{"compound": "Nb solute at the Σ11 (332)/[1-10] symmetrical tilt grain boundary of bcc Mo", "system": "one solute per 0.93 nm² of boundary area", "method": "RPBE", "remark": "only its sign in r2SCAN was checked against measurements", "Rice-Wang embrittlement energy per solute atom, signed negative for embrittlers and positive for cohesion enhancers, solute not redistributed after cleavage [eV]": 0.14}
{"compound": "interstitial H at the coincidence interface of Si-terminated CoSi2(111) with β-Si3N4(0001)", "system": "one solute atom per 0.49 nm², with Si3N4 strained -1.2% and -1.2% to fit a 4:1 surface-cell match at 0° rotation", "method": "DFT-PBEsol", "remark": "the same calculation in r2SCAN missed its lab check; an idealized interface, with no sites tried inside the Si3N4; the fracture surfaces are metastable", "ΔW_sep per solute atom (Rice-Wang), solute on the CoSi2 fracture surface, negative for embrittlement [eV]": 0.10}
{"compound": "S segregant at the N-terminated Rh(111)/TiN(111) coincidence interface", "system": "one solute atom per 1.00 nm², with TiN strained -0.4% and -0.4% to fit a 16:13 surface-cell match at 13.9° rotation", "method": "RPBE", "remark": "the same calculation in r2SCAN missed its lab check; an idealized interface, with no sites tried inside the TiN", "Rice-Wang embrittlement energy per solute atom, signed negative for embrittlers and positive for cohesion enhancers, solute ending up on the Rh fracture surface [eV]": -2.03}
{"compound": "Cl at the coincidence interface of Cu(001) with TiN(001)", "system": "one solute atom per 0.83 nm², matched at 13:9 surface cells, rotated by 33.7°, TiN strained by 1.5% and 1.5%", "method": "DFT-r2SCAN", "remark": "this method missed its lab check; an idealized interface, with no sites tried inside the TiN; a lower, rearranged form on a fracture surface isn't counted; a lower, rearranged form isn't counted", "Rice-Wang embrittlement energy per solute atom, signed negative for embrittlers and positive for cohesion enhancers, solute ending up on the Cu fracture surface [eV]": -2.15, "ΔW_sep (solute on the Cu fracture surface) [J m⁻²]": -0.41}
{"compound": "Zr substituting for Al at the Σ5 (310)[001] symmetric tilt grain boundary in NiAl with the CsCl structure", "system": "one solute per 0.78 nm² of boundary area", "method": "RPBE", "remark": "not checked against measurements", "solute-induced change in the work of separation per solute atom in the Rice-Wang model, lowest-energy site on either fracture surface (negative = embrittling) [eV]": 0.06}
{"compound": "S substituting for Al at the metastable form of the coincidence interface of RuAl(110) with O-terminated α-quartz SiO2(0001)", "system": "one solute atom per 1.26 nm², matched at 10:6 surface cells, rotated by 0°, SiO2 strained by 1.1% and -1%", "method": "RPBE", "remark": "the same calculation in r2SCAN missed its lab check; an idealized interface, with no sites tried inside the SiO2; the partner has distorted; the clean interface may be only metastable; the host has moments that may be an artifact; the interface was relaxed in a higher electronic state; the conductor would break within itself first; the fracture surfaces are metastable; the bare oxygen-rich face may have a lower form", "ΔW_sep per solute atom (Rice-Wang), solute on the RuAl fracture surface, negative for embrittlement [eV]": -1.05}
{"compound": "Al at the coincidence interface of Mo(001) with TiN(001)", "system": "one solute atom per 0.79 nm², matched at 8:9 surface cells, rotated by 45°, TiN strained by -0.7% and -0.7%", "method": "DFT-r2SCAN", "remark": "this method missed its lab check; an idealized interface, with no sites tried inside the TiN", "ΔW_sep per solute atom (Rice-Wang), solute on the TiN fracture surface, negative for embrittlement [eV]": 2.67, "change in work of separation per unit area, solute on the TiN fracture surface [J m⁻²]": 0.54}
{"compound": "Ag segregant at the Σ11 (113)[1-10] STGB in fcc Rh", "system": "one solute per 0.84 nm² of boundary area", "method": "RPBE", "remark": "only its sign in r2SCAN was checked against measurements", "solute-induced change in the work of separation per solute atom in the Rice-Wang model, lowest-energy site on either fracture surface (negative = embrittling) [eV]": -1.14}
{"compound": "interstitial C at the coincidence interface of Si-terminated CoSi2(111) with bcc Ta(110)", "system": "interfacial solute density of one atom per 1.22 nm², 5:8 surface cells in coincidence at 24.7°, tantalum layer strained by 0.5% and -1.5%", "method": "DFT-r2SCAN", "remark": "this method missed its lab check; an idealized interface, with no sites tried inside the Ta; the conductor would break within itself first", "ΔW_sep per solute atom (Rice-Wang), solute on the CoSi2 fracture surface, negative for embrittlement [eV]": 2.25, "change in work of separation per unit area, solute on the CoSi2 fracture surface [J m⁻²]": 0.29}
{"compound": "magnesium impurity at the CSL Σ9 (221)[1-10] symmetric tilt boundary in fcc copper", "system": "one solute per 0.77 nm² of boundary area", "method": "DFT-PBEsol", "remark": "only its sign in r2SCAN was checked against measurements", "Rice-Wang embrittlement energy per solute atom, signed negative for embrittlers and positive for cohesion enhancers, solute not redistributed after cleavage [eV]": -0.24}
{"compound": "F interstitial at the (103)[010] symmetric tilt GB in C11b WSi2", "system": "one solute per 1.00 nm² of boundary area", "method": "DFT-r2SCAN", "remark": "not checked against measurements", "solute-induced change in the work of separation per solute atom in the Rice-Wang model, lowest-energy site on either fracture surface (negative = embrittling) [eV]": -5.04, "ΔW_sep per unit area with the solute on its preferred fracture surface, at the most stable site [J m⁻²]": -0.81, "FS segregation energy of the solute from an interstitial site in bulk WSi2, minimum-energy site on either fracture surface (negative = bound) [eV]": -6.95}
{"compound": "Co-doped Σ13 (31-40)[0001] symmetric tilt grain boundary in hcp Ru", "system": "one solute per 0.83 nm² of boundary area", "method": "DFT-r2SCAN", "remark": "only its sign was checked against measurements; the host has moments that may be an artifact", "Rice-Wang embrittlement energy per solute atom, signed negative for embrittlers and positive for cohesion enhancers, solute not redistributed after cleavage [eV]": -0.07, "segregation-induced change in ideal work of fracture per unit area, solute staying at its as-cleaved site [J m⁻²]": -0.01}
{"compound": "carbon interstitial at the coincident-site interface joining RuAl(110) to the Ta-terminated WC-type TaN(0001) face", "system": "one solute atom per 1.51 nm², with TaN strained 1.6% and -0.5% to fit a 6:10 surface-cell match at 24.7° rotation", "method": "DFT-r2SCAN", "remark": "this method missed its lab check; an idealized interface, with no sites tried inside the TaN; a lower, rearranged form isn't counted; the host has moments that may be an artifact; the conductor would break within itself first", "ΔW_sep per solute atom (Rice-Wang), solute on the TaN fracture surface, negative for embrittlement [eV]": -0.49, "change in work of separation per unit area, solute on the TaN fracture surface [J m⁻²]": -0.05}
{"compound": "Co at the coincidence interface of Ru(0001) with N-terminated WC-type TaN(0001)", "system": "one solute atom per 1.01 nm², matched at 16:13 surface cells, rotated by 13.9°, TaN strained by 2.2% and 2.2%", "method": "DFT-PBEsol", "remark": "the same calculation in r2SCAN missed its lab check; an idealized interface, with no sites tried inside the TaN; the fracture surfaces are metastable", "ΔW_sep per solute atom (Rice-Wang), solute on the TaN fracture surface, negative for embrittlement [eV]": 0.04}
{"compound": "interstitial C at the coincidence interface of Pnma NiSi(010) with Ta-terminated WC-type TaN(0001)", "system": "one solute atom per 1.42 nm², with TaN strained 3.5% and -3% to fit a 5:19 surface-cell match at 7.4° rotation", "method": "RPBE", "remark": "the same calculation in r2SCAN missed its lab check; an idealized interface, with no sites tried inside the TaN; the conductor would break within itself first", "ΔW_sep per solute atom (Rice-Wang), solute on the NiSi fracture surface, negative for embrittlement [eV]": 0.18}
{"compound": "Si at the Rh(111)/TaN(0001) coincidence interface with Ta-terminated WC-type TaN", "system": "one solute atom per 1.00 nm², with TaN strained 1.5% and 1.5% to fit a 16:13 surface-cell match at 13.9° rotation", "method": "RPBE", "remark": "the same calculation in r2SCAN missed its lab check; an idealized interface, with no sites tried inside the TaN; the conductor would break within itself first", "ΔW_sep per solute atom (Rice-Wang), solute on the TaN fracture surface, negative for embrittlement [eV]": 0.44}
{"compound": "H solute at the fcc Ir Σ5 (001) twist grain boundary", "system": "one solute per 0.74 nm² of boundary area", "method": "DFT-PBEsol", "remark": "only its sign in r2SCAN was checked against measurements", "solute-induced change in the work of separation per solute atom in the Rice-Wang model, lowest-energy site on either fracture surface (negative = embrittling) [eV]": -1.04}
{"compound": "S dopant at the coincident-lattice interphase boundary between Cu(111) and body-centred cubic Ta(110)", "system": "interfacial solute density of one atom per 0.78 nm², 14:10 surface cells in coincidence at 10.2°, tantalum layer strained by 3.1% and -2.7%", "method": "DFT-PBEsol", "remark": "the same calculation in r2SCAN missed its lab check; an idealized interface, with no sites tried inside the Ta; the conductor would break within itself first", "Rice-Wang embrittlement energy per solute atom, signed negative for embrittlers and positive for cohesion enhancers, solute ending up on the Cu fracture surface [eV]": -0.46}
{"compound": "Cl replacing Al at the Σ3 (112) symmetric tilt boundary about [1-10] in Cu3Au-type Al3Sc", "system": "one solute per 1.64 nm² of boundary area", "method": "DFT-r2SCAN", "remark": "not checked against measurements; the host has moments that may be an artifact; the cut leaves faces that lie above the crystal's plain ones", "Rice-Wang embrittlement energy per solute atom, signed negative for embrittlers and positive for cohesion enhancers, solute not redistributed after cleavage [eV]": -2.59, "segregation-induced change in ideal work of fracture per unit area, solute staying at its as-cleaved site [J m⁻²]": -0.25, "surface segregation energy from a substitutional site in bulk Al3Sc, solute left at its as-cleaved site (negative if bound) [eV]": -4.11}
{"compound": "Mg at the Cu(111)/TaN(0001) coincidence interface with Ta-terminated WC-type TaN", "system": "one solute atom per 0.66 nm², with TaN strained -0.6% and -0.6% to fit a 4:3 surface-cell match at 30° rotation", "method": "RPBE", "remark": "the same calculation in r2SCAN missed its lab check; an idealized interface, with no sites tried inside the TaN; the conductor would break within itself first", "Rice-Wang embrittlement energy per solute atom, signed negative for embrittlers and positive for cohesion enhancers, solute ending up on the Cu fracture surface [eV]": -0.28}
{"compound": "substitutional Mn on the Ir site at the Σ3 (112)[1-10] symmetric tilt grain boundary of CsCl-type IrAl", "system": "one solute per 0.88 nm² of boundary area", "method": "RPBE", "remark": "not checked against measurements", "solute-induced change in the work of separation per solute atom in the Rice-Wang model, lowest-energy site on either fracture surface (negative = embrittling) [eV]": -0.99}
{"compound": "interstitial H at the (110) twin boundary in NiSi with the MnP structure", "system": "one solute per 0.68 nm² of boundary area", "method": "DFT-r2SCAN", "remark": "not checked against measurements; the fracture surfaces are metastable", "Rice-Wang embrittlement energy per solute atom, signed negative for embrittlers and positive for cohesion enhancers, solute not redistributed after cleavage [eV]": -1.34, "segregation-induced change in ideal work of fracture per unit area, solute staying at its as-cleaved site [J m⁻²]": -0.32, "free-surface segregation energy from an interstitial site in bulk NiSi (negative if bound), solute left where the cleavage finds it [eV]": -1.40}
{"compound": "F at the coincidence interface of Mo(110) with N-terminated wurtzite AlN(000-1)", "system": "one solute atom per 0.84 nm², matched at 6:5 surface cells, rotated by 19.5°, AlN strained by 1.4% and -0.6%", "method": "RPBE", "remark": "the same calculation in r2SCAN missed its lab check; an idealized interface, with no sites tried inside the AlN; a lower, rearranged form isn't counted; a lower, rearranged form on a fracture surface isn't counted; includes a transfer of charge that parted faces wouldn't have", "ΔW_sep per solute atom (Rice-Wang), solute on the AlN fracture surface, negative for embrittlement [eV]": -0.70}
{"compound": "W substituting for Rh at the Σ5 (310)[001] symmetric tilt grain boundary in RhAl with the CsCl structure", "system": "one solute per 0.84 nm² of boundary area", "method": "DFT-r2SCAN", "remark": "not checked against measurements", "Rice-Wang embrittlement energy per solute atom, signed negative for embrittlers and positive for cohesion enhancers, solute not redistributed after cleavage [eV]": 1.61, "segregation-induced change in ideal work of fracture per unit area, solute staying at its as-cleaved site [J m⁻²]": 0.31, "surface segregation energy from a substitutional site in bulk RhAl, solute left at its as-cleaved site (negative if bound) [eV]": 0.74}
{"compound": "interstitial O at the coincidence interface of tetragonal MoSi2(110) with Ti(0001)", "system": "interfacial solute density of one atom per 0.71 nm², 4:9 surface cells in coincidence at 0.1°, titanium layer strained by 2.8% and 2.5%", "method": "RPBE", "remark": "the same calculation in r2SCAN missed its lab check; an idealized interface, with no sites tried inside the Ti; the conductor would break within itself first", "Rice-Wang embrittlement energy per solute atom, signed negative for embrittlers and positive for cohesion enhancers, solute ending up on the Ti fracture surface [eV]": -1.58}
{"compound": "interstitial O atom at the (211) twin interface of MoSi2 (C11b)", "system": "one solute per 0.85 nm² of boundary area", "method": "RPBE", "remark": "not checked against measurements", "solute-induced change in the work of separation per solute atom in the Rice-Wang model, lowest-energy site on either fracture surface (negative = embrittling) [eV]": -3.00}
{"compound": "interstitial fluorine at the coincidence interface joining Si-terminated CoSi2(111) and N-terminated WC-type TaN(0001)", "system": "one solute atom per 0.86 nm², with TaN strained -2.2% and -2.2% to fit a 7:12 surface-cell match at 10.9° rotation", "method": "DFT-PBEsol", "remark": "the same calculation in r2SCAN missed its lab check; an idealized interface, with no sites tried inside the TaN; a lower structure may exist; the clean interface may be only metastable; the fracture surfaces are metastable; the conductor would break within itself first", "ΔW_sep per solute atom (Rice-Wang), solute on the TaN fracture surface, negative for embrittlement [eV]": -2.93}
{"compound": "interstitial C at the Σ5 (210)[001] symmetric tilt grain boundary in CsCl-type RuAl", "system": "one solute atom per 1.19 nm²", "method": "RPBE", "remark": "not checked against measurements", "solute-induced change in the work of separation per solute atom in the Rice-Wang model, lowest-energy site on either fracture surface (negative = embrittling) [eV]": -0.62}
{"compound": "Cu segregant at the Ti-terminated Al(111)/TiN(111) coincidence interface", "system": "one solute atom per 0.90 nm², with TiN strained -1.7% and -1.7% to fit a 13:12 surface-cell match at 16.1° rotation", "method": "RPBE", "remark": "the same calculation in r2SCAN missed its lab check; an idealized interface, with no sites tried inside the TiN; the fracture surfaces are metastable; a lower, rearranged form isn't counted; the conductor would break within itself first", "ΔW_sep per solute atom (Rice-Wang), solute on the TiN fracture surface, negative for embrittlement [eV]": 0.22}
{"compound": "interstitial N at the coincidence interface of Al3Sc(111) with N-terminated TiN(111)", "system": "one solute atom per 0.87 nm², matched at 1:4 surface cells, rotated by 0°, TiN strained by -3.4% and -3.4%", "method": "DFT-PBEsol", "remark": "the same calculation in r2SCAN missed its lab check; an idealized interface, with no sites tried inside the TiN; the conductor would break within itself first", "ΔW_sep per solute atom (Rice-Wang), solute on the Al3Sc fracture surface, negative for embrittlement [eV]": -0.52}
{"compound": "Si substituting for Ru at the coincidence interface of RuAl(110) with Ti-terminated TiN(111)", "system": "one solute atom per 1.64 nm², matched at 13:21 surface cells, rotated by 11.3°, TiN strained by 1.7% and -1.2%", "method": "DFT-PBEsol", "remark": "the same calculation in r2SCAN missed its lab check; an idealized interface, with no sites tried inside the TiN; the conductor would break within itself first", "ΔW_sep per solute atom (Rice-Wang), solute on the RuAl fracture surface, negative for embrittlement [eV]": -1.01}
{"compound": "Ru at the coincidence interface of Mo(110) with β-Si3N4(0001)", "system": "one solute atom per 1.05 nm², matched at 15:2 surface cells, rotated by 19.5°, Si3N4 strained by 3.6% and 1.5%", "method": "DFT-r2SCAN", "remark": "this method missed its lab check; an idealized interface, with no sites tried inside the Si3N4; the fracture surfaces are metastable; includes a transfer of charge that parted faces wouldn't have", "ΔW_sep per solute atom (Rice-Wang), solute on the Si3N4 fracture surface, negative for embrittlement [eV]": 1.40, "change in work of separation per unit area, solute on the Si3N4 fracture surface [J m⁻²]": 0.21}